DFT results

* α-cristobalite SiO₂(101) surface with 4.9 single silanol groups per nm², C atom (in C6H8Ir; bonded to H, 2 C and Ir; one of 4 alike) of the adsorbed product of the step O-H* + Ir(MeCp)(chd) → O-Ir(chd)* + MeCpH (chd = 1,3-cyclohexadiene), 0.61 nm⁻² coverage: HSE06 ΔSCF on r²SCAN+rVV10 geometries (remark: not checked against measurements; the product may have lower forms) core-level C 1s binding-energy shift (relative to C bonded to H, 2 C and Ir in gaseous Ir(MeCp)(chd), a mean over 2 such atoms) 0.71 eV